{"compound": "H-terminated Ge(111) (one H per top Ge atom) with 7.2 H per nm² replaced by F", "system": "surface area of 1.25 nm² per cell", "method": "r2SCAN+rVV10", "total number of ruptured back bonds in the cell": 0}